DFT results

Crystal, Space group, Case, Functional, Remark, Result
Na₄OsH₆, R3̄c, -, r2SCAN meta-GGA, -, root-mean-square displacement of Na along one axis at 298 K 0.154 angstrom; root-mean-square displacement of Os along one axis at 298 K 0.098 angstrom; root-mean-square displacement of H along one axis at 298 K 0.177 angstrom
Cs3K2IrO6, C2/m, 193Ir Mössbauer spectrum, r2SCAN meta-GGA, -, nuclear quadrupole splitting of Ir -1.72 mm/s; EFG tensor eigenvalue Vzz for Ir -10.8 ×10²¹ V/m²; electric field gradient asymmetry η at the iridium nucleus 0.46
WRuRhPt, Pmmm, -, r2SCAN meta-GGA, -, EFG tensor eigenvalue Vzz for W 1.24 ×10²¹ V/m²; electric field gradient asymmetry η at the tungsten nucleus 0.41; EFG tensor eigenvalue Vzz for Ru -1.25 ×10²¹ V/m²; electric field gradient asymmetry η at the ruthenium nucleus 0.94; Ru quadrupolar coupling constant CQ (absolute value) 13.9 MHz; highest NQR transition frequency for Ru 3.70 MHz
P21212 Pd7Se4(010) on Fm-3m GeTe(110), -, -, r2SCAN+rVV10, -, interface dipole 0.32 eV
PdAuF₅, C2/c, -, r2SCAN meta-GGA, -, energy above the convex hull 109 meV per atom
Ir₂AuBe₃, P4/mmm, -, r2SCAN meta-GGA, -, EFG tensor eigenvalue Vzz for Ir 6.71 ×10²¹ V/m²; electric field gradient asymmetry η at the iridium nucleus 0.00; Ir quadrupolar coupling constant CQ (absolute value) 132 MHz; highest NQR transition frequency for Ir 66.2 MHz; EFG tensor eigenvalue Vzz for Au -23.2 ×10²¹ V/m²; electric field gradient asymmetry η at the gold nucleus 0.00
MgCoMn3O8, Cm, -, r2SCAN+U, -, electron band mass 1.40 mₑ
Rh₃IrZn₄, P4/mmm, -, r2SCAN meta-GGA, -, EFG tensor eigenvalue Vzz for Ir -0.09 ×10²¹ V/m²; electric field gradient asymmetry η at the iridium nucleus 0.00; Ir quadrupolar coupling constant CQ (absolute value) 1.83 MHz; highest NQR transition frequency for Ir 0.915 MHz
HfTi₂CuN, P4/mmm, -, r2SCAN meta-GGA, -, 13 component of the elastic stiffness tensor in Voigt notation 77.0 GPa; 33 component of the elastic stiffness tensor in Voigt notation 367 GPa
Na₂NiH₅, P4/mmm, -, r2SCAN meta-GGA, -, VLT (10 nm film) 83 %
Ba₃Au₂Zn, P4/mmm, Au-197 Mossbauer data, r2SCAN meta-GGA, -, nuclear quadrupole splitting of Au -0.43 mm/s; EFG tensor eigenvalue Vzz for Au -4.05 ×10²¹ V/m²; electric field gradient asymmetry η at the gold nucleus 0.00
LiPbCu₂Cl₆, C2, -, r2SCAN+U+rVV10, -, distance between the nearest copper and chlorine atoms 2.22 angstrom; distance between the nearest lithium and chlorine atoms 2.28 angstrom; distance between the nearest lead and chlorine atoms 2.87 angstrom
BiCuW2O8, P-1, "Mg on Cu's site, in the growth that favours it most", r2SCAN with HSE06 band edges, further charges may be stable, ΔEf(q = +1) with the Fermi energy at the VBM -0.13 eV
Rb₃Ce₃USe₈, R3̄m, -, r2SCAN+rVV10, -, μ_Ce 1.01 Bohr magnetons; μ_U 2.00 Bohr magnetons
BaCuAuGe₂, I4̄m2, -, r2SCAN meta-GGA, -, EFG tensor eigenvalue Vzz for Au 1.35 ×10²¹ V/m²; electric field gradient asymmetry η at the gold nucleus 0.00; Au quadrupolar coupling constant CQ (absolute value) 17.9 MHz; highest NQR transition frequency for Au 8.95 MHz
AuSeCl₇, P2₁/c, -, r2SCAN+rVV10, -, EFG tensor eigenvalue Vzz for Au -2.40 ×10²¹ V/m²; electric field gradient asymmetry η at the gold nucleus 0.90; Au quadrupolar coupling constant CQ (absolute value) 31.7 MHz; highest NQR transition frequency for Au 17.9 MHz
TiCo₂Al₅, I4/mmm, -, r2SCAN meta-GGA, -, modulus of elasticity in shear 103 GPa; Young's modulus of elasticity 248 GPa; Poisson's coefficient ν 0.21; B 141 GPa; universal anisotropy index A^U 0.26; K/μ 1.37
SrV2O6, C2/m, Cr on V's site, r2SCAN with HSE06 band edges, "The perfect crystal gains by a distortion that a defect or a carrier set off in another calculation, so it is probably unstable at 0 K, and these numbers are for the undistorted form", donor level (+/0) above Ev 2.02 eV; donor level (+/0) below Ec 1.97 eV
Sn2O(SO4), P-421c, "Mn on Sn's site, site 8e at 0.01 0.16 0.13, in the growth that favours it most", r2SCAN with HSE06 band edges, further charges may be stable, ΔEf(q = +3) with the Fermi energy at the VBM -1.51 eV; ΔEf(q = +2) with the Fermi energy at the VBM -1.02 eV; ΔEf(q = +1) with the Fermi energy at the VBM -0.65 eV; ΔEf(q = 0) with the Fermi energy at the VBM 0.69 eV
Ta₂Nb₃Fe, Cmmm, -, r2SCAN meta-GGA, -, Curie–Weiss temperature 260 K
tetragonal TiRh, -, "Ti 2p photoelectron line, reference: titanium, in space group 194", r2SCAN meta-GGA, -, core-level ΔEb 0.34 eV; final-state relaxation component of ΔBE -0.28 eV
C₁₁H₈AuCl₂N, Cc, -, r2SCAN+rVV10, -, Au quadrupolar coupling constant CQ (absolute value) 279 MHz; highest NQR transition frequency for Au 144 MHz
Li₄FeIrO₆, C2, -, r2SCAN+U shifted to the HSE06 gap, -, index of refraction at 589 nm 1.08
ScMo₆S₈, P1, -, r2SCAN meta-GGA, -, 26 component of the elastic stiffness tensor in Voigt notation -2.7 GPa
brownmillerite-type Sr₂MnGaO₅, -, -, r2SCAN+SOC, -, m_orb(Mn) for M ∥ b -0.002 Bohr magnetons
HfTiAuN, Cmcm, -, r2SCAN meta-GGA, -, EFG tensor eigenvalue Vzz for Au 30.2 ×10²¹ V/m²; electric field gradient asymmetry η at the gold nucleus 0.13; Au quadrupolar coupling constant CQ (absolute value) 399 MHz; highest NQR transition frequency for Au 200 MHz
ScIr₃Ge₇, R3̄c, Ir-193 Mossbauer data, r2SCAN meta-GGA, -, nuclear quadrupole splitting of Ir 1.09 mm/s; EFG tensor eigenvalue Vzz for Ir 6.77 ×10²¹ V/m²; electric field gradient asymmetry η at the iridium nucleus 0.53
Cr4GeSe8, R-3m, -, r2SCAN+SOC, -, magnetocrystalline anisotropy energy per unit volume -1.75 MJ/m³; E_MCA -0.78 meV per magnetic atom
amorphous Si65La25Al10 oxide, -, -, r2SCAN+U with HSE06's shift, a learned potential made the glass, calculated E_Tauc 6.596 eV; index of refraction at 633 nm 1.665
Ag₈Au₂Sn, C2/m, Au-197 Mossbauer data, r2SCAN meta-GGA, -, nuclear quadrupole splitting of Au 0.36 mm/s; EFG tensor eigenvalue Vzz for Au 3.40 ×10²¹ V/m²; electric field gradient asymmetry η at the gold nucleus 0.02
hexagonal germanium dioxide, -, fluorine incorporated on the oxygen sublattice adjacent to phosphorus incorporated on the germanium sublattice, HSE06 hybrid DFT, -, metastable double donor level (2+/+) above Ev 4.37 eV; metastable double donor level (2+/+) below Ec 1.18 eV
CuAu, C2/m, Au-197 Mossbauer data, r2SCAN meta-GGA, -, nuclear quadrupole splitting of Au 0.68 mm/s; EFG tensor eigenvalue Vzz for Au 6.15 ×10²¹ V/m²; electric field gradient asymmetry η at the gold nucleus 0.54